Computed values

[r²SCAN on r²SCAN+rVV10 geometries] bare Cu(111) surface, surface Cu atom (bonded to H and 9 Cu, and to N of the adsorbate; 0.2 Å above the adsorbate-free surface's top heavy atom) beside the adsorbed product of the step NH2* → NH* + H* (earlier: NH2 is adsorbed alone), adsorption density 1.14 nm⁻² (remark: the product may have lower forms): Bader charge on Cu in the ground state = 0.31 e, atoms-in-molecules (AIM) charge on Cu with the core vacancy present and its charge counted = 0.79 e
[r²SCAN+rVV10//rev-vdW-DF2] HfCp2Cl2 adsorbed on Hf/N-terminated HfN(100) (remark: the same calculation in rev-vdW-DF2 missed its lab check): chemisorption or physisorption energy (negative if bound) = -2.26 eV, E_f (vs. Hf(s), CH₄(g), HCl(g), H₂(g)) = 5.55 eV
[r2SCAN] amorphous InGaZnO_x (In/Ga/Zn molar ratio 2/3/1), O atom (bonded to 2 In, 1 Ga and 1 Zn; 3.68 Å from the defect) at an O vacancy (charge 0; the missing O was bonded to 1 In and 2 Ga; nearest metals In at 1.6 Å, Ga at 1.8 Å, Ga at 2.1 Å, In at 2.9 Å and In at 3.6 Å) (remark: not checked against measurements; a learned potential made the glass; with the core hole its sign may differ): initial-state contribution to the O 1s binding energy shift from the average over O atoms in the defect-free film = -0.41 eV, initial-state O 1s core-level shift (CLS) from the same atom's binding energy in the pristine structure = 0.14 eV
[r2SCAN] B1 magnesium oxide, complex formed by B substituting for Mg and Al substituting for Mg (B_Mg–Al_Mg), charge state +2: mean Bader charge on 2 O atoms at 3.6 Å from the defect centre = -1.68 e, mean Bader charge on 2 Mg atoms at 3.6 Å from the defect centre = 1.66 e, Bader effective charge of an individual Mg atom at a distance of 4.2 Å from the defect center = 1.66 e, Bader effective charge of an individual O atom at a distance of 4.4 Å from the defect center = -1.66 e
[binary-encounter-Bethe (BEB) theory on G0W0 levels//ωB97X-D3(BJ)] gaseous BCl2(OSiMe3), name: dichloro(trimethylsiloxy)borane (remark: not checked against measurements): total electron-impact ionization cross section at 100 eV = 21.5 Å², total electron-impact ionization cross section at 200 eV = 16.9 Å², total electron-impact ionization cross section at 500 eV = 9.79 Å², total electron-impact ionization cross section at 1000 eV = 5.90 Å²
[r2SCAN] tantalum nitride [No. 187], Znᵢ diffusion: net Bader charge of the Zn atom in the transition state = 0.35 e, magnetic moment of Zn at the transition state = 0 μ_B, saddle-point relaxation volume = 23.3 Å³, minimum Zn-N distance at the transition state = 1.84 Å, minimum Zn-Ta distance at the transition state = 2.26 Å
[a mean-field microkinetic model on rev-vdW-DF2 (worse than guessing on published processes)] thermal ALD of Ni2Al3 on Al-terminated Ni2Al3(10-11) from NiCl2, then AlCl3, then H2, doses: 10 Pa for 2 s then 100 Pa for 10 s then 100 Pa for 10 s, with 5 s purges (remark: this model missed its lab check; growth may be false or begin too cold, as the functionals may put it too far downhill; growth from the precursor alone may be false; no growth of Ni2Al3; growth may be false, as a reactant would probably just condense): net Al deposition per ALD cycle at 100 °C = 0.00 atoms/nm², net Ni deposition per ALD cycle at 100 °C = 0.00 atoms/nm²
[PBEsol ΔSCF on r²SCAN+rVV10 geometries] hydroxylated (0001) surface of wurtzite ZnO with 5.6 bridging OH groups per nm², surface Zn atom (bonded to 4 O, and to O of the adsorbate; 1.1 Å below the adsorbate-free surface's top heavy atom; one of 2 alike) beside the adsorbed product of the step OH* + MeOH → OMe* + H2O, adsorption density 0.92 nm⁻² (remark: the slab has an unscreened polarization field; the slab's own field lowers the top's lines by roughly 0.2 eV against the substrate's; the product may have lower forms): Zn 2p3/2 BE shift from the substrate signal = 0.31 eV
[PBEsol] non-crystalline Mo₅₄N₃₆O₁₀, structure obtained by quenching the liquid (remark: not fully relaxed; a learned potential made the glass): mass density ρ = 8.20 g/cm³
[PBEsol] antipolar orthorhombic (Pbca) Hf₀.₅Zr₀.₅O₂ co-doped with 6.25 cat.% Ge and 6.25 cat.% Ce, zero stress, one Hf₁₄Zr₁₄Ge₂Ce₂O₆₄ special quasirandom structure (SQS) (remark: not checked against measurements): shortest cell edge in the pseudocubic setting = 5.025 Å, middle pseudocubic lattice parameter = 5.070 Å, longest edge of the pseudocubic cell = 5.226 Å
[r²SCAN+rVV10 on rev-vdW-DF2 geometries] clean platinum (111) surface, ordered monolayer of the phosphonic acid C10H6F17O3P (R-PO(OH)2 → RPO3H* + ½ H2, R = 1H,1H,2H,2H-perfluorodecyl), 1-molecule cell, 3.75 molecules/nm² (remark: not checked against measurements): reaction energy per molecule relative to the uncoated surface and gas-phase molecules (negative = favorable) = -1.85 eV, work function of the bare surface = 5.84 eV
[DD-r²SCAN] α-quartz silica [No. 154], complex formed by an O interstitial and Ge substituting for Si (Oᵢ–Ge_Si), ground-state configuration in each charge state (remark: not checked against measurements): relaxation volume in charge state -1 with the Fermi level at the valence band maximum = 15.0 Å³, charge-state -1 relaxation volume, Fermi level pinned to the conduction band edge = -5.7 Å³
[optB88-vdW on rev-vdW-DF2 geometries] unpassivated (0001) face of hexagonal La₂O₃, ordered monolayer of the sulfonic acid C18H38O3S (R-SO3H → RSO3* + H*, R = octadecyl, H* on a surface anion), 2-molecule cell, 2.99 molecules/nm² (remark: this kind of calculation missed its lab check; such changes were mostly too negative; includes a rearrangement of the surface): work function shift ΔΦ on coating (vacuum-level step, excluding band bending) = -0.88 eV
[r2SCAN] amorphous Ga-Zn oxide (Ga:Zn = 1:1), Zn atom (bonded to 4 O; to 6 O without the defect; 3.34 Å from the defect) at interstitial H (charge -1; as a hydroxyl; nearest metals Zn at 2.3 Å, Zn at 2.4 Å, Ga at 2.6 Å, Zn at 2.9 Å and Ga at 2.9 Å) (remark: such values missed their lab check; a learned potential made the glass; metals trap two of the electrons; includes a lasting rearrangement of the glass): ⁶⁷Zn quadrupole coupling constant (C_Q) = -14.7 MHz, quadrupole asymmetry parameter η = 0.86
[r²SCAN+rVV10 on rescaled rev-vdW-DF2 geometries] B substituting for one Al atom at a depth of 2.9 Å in Al-terminated NiAl(100) (remark: the same calculation in rev-vdW-DF2 missed its lab check on pure metals; the clean slab may be magnetic): substitution energy of B for Al (B referenced to gas-phase BH₃ minus 3/2 H₂, Al to solid Al) = 1.27 eV
[ωB97M-V//r²SCAN+rVV10] ZrF₄ in the amorphous phase, reaction ZrBr4* → Zr vacancy + ZrBr4(g) at a top Zr atom (originally bonded to 6 F), periodic surface cell, 1.39 nm² in area (remark: not checked against measurements; a state may be metastable; one site of one small amorphous model): E_des of the etch product = 1.23 eV
[PBEsol] SrTiO₃ (perovskite, 8 f.u. cell, 4 Ba in place of Sr, 4 Zr in place of Ti), SG P1, 1 SQS cell, unstressed, pc axes a ≤ b ≤ c (remark: not checked against measurements): lattice parameter along the a axis = 4.029 Å, b-axis lattice constant = 4.055 Å, lattice parameter c = 4.060 Å, unit-cell volume per formula unit (V/Z) = 66.32 Å³, average inter-octahedral bond angle at the shared anions = 167.2 deg, largest absolute difference between a cell angle and 90° = 0.1 deg
[PBE0-D3(BJ)/SMD//B3LYP-D4] H₃O⁺-promoted hydrolysis of the Si–N bond of the Si3N4 model cluster SiF₃-NHSiH₃ in water, no further explicit solvent waters, etchant at 1 M, associative pathway (remark: this method missed its lab check; the change with temperature is unreliable; with so few waters the barrier may be far off; ωB97M-V's Si-N barriers are far below those from measured etch rates): log10 k (Eyring, per bond, k in s⁻¹, 80 °C, 1 M etchant) = -0.6, log10 k (Eyring, per bond, k in s⁻¹, 160 °C, 1 M etchant) = 1.8
[RPBE on r²SCAN geometries] an extra Zn atom in amorphous W39Si23N38, relaxed from the largest voids, mean over sites (remark: the same calculation in r2SCAN missed its lab check; a learned potential made the glass; an estimate, as the glass settled further at some sites; the glass settled further at some sites; single hops understate the barrier to diffusion): insertion energy at the transition state of the easiest hop, with respect to bulk Zn = 1.70 eV
[HSE06] w-aluminum nitride, complex formed by Zn substituting for Al and C substituting for N (Zn_Al–C_N), q = -1, S = 1/2, approximately C_3v symmetry: total spin population on the Al atoms = 0.05 electrons, total spin population on the C atoms = 0.60 electrons, total spin population on the N atoms = 0.24 electrons, total spin population on the Zn atoms = 0.11 electrons
[r2SCAN] ruthenium [No. 194], substitutional-interstitial Mo-C pair (Mo on the Ru site), 96-site cell, d_pair = 3.60 Å, 2 host neighbors in common, CN(C–Ru) = 6: closest C-Ru contact = 2.00 Å
[r²SCAN ΔSCF on HSE06 geometries] amorphous InGaZnO₄ with an amorphous Al₂O₃ overlayer, Al atom (bonded to 4 O at 1.75 to 1.82 Å; 1.3 Å from the defect's centre; 0.1 Å into the amorphous InGaZnO4 from the interface) at an O vacancy with added 2 Cl (charge 0; 0.9 Å into the amorphous InGaZnO4 from the interface) in a stack (remark: atoms' shifts narrowly missed their lab check; one small model of the interface; includes a wider rearrangement of the stack; the frozen core made Al's shifts 12% off in test molecules): Al 2p core-level shift relative to the same atom in the defect-free structure = 0.43 eV
[LAK on r²SCAN geometries] amorphous InGaZnO_x (In/Ga/Zn molar ratio 5/1/6), O atom (bonded to 2 In and 2 Zn; 2.91 Å from the defect) at an O vacancy holding one H (charge -1; as H on metal; the missing O was bonded to 1 In, 1 Ga and 2 Zn; nearest metals Ga at 1.5 Å, Zn at 1.9 Å, In at 2.0 Å, Zn at 2.7 Å and Zn at 2.8 Å) (remark: such values missed their lab check; a learned potential made the glass; it may ionize in a larger cell; metals trap two of the electrons, and in HSE06 such forms are almost never as stable as charge +1): C_Q (e²qQ/h) of ¹⁷O = 1.35 MHz
[r2SCAN] Al,Ta-codoped polar orthorhombic HfO₂ (Pca2₁) with 6.25% Al and 6.25% Ta on the cation sites, (001) film with εxx = εyy = -2% in the film plane, one Hf₂₈Al₂Ta₂O₆₄ SQS supercell, homogeneous reversal via space group Pbcm, O atoms traversing the cation planes (remark: the same calculation in r2SCAN+rVV10 missed its lab check; real films switch at far lower fields): forward-switching intrinsic Ec, from the steepest gradient of the energy–polarization path = 17.0 MV/cm, intrinsic Ec from the steepest slope of the path (backward) = 16.4 MV/cm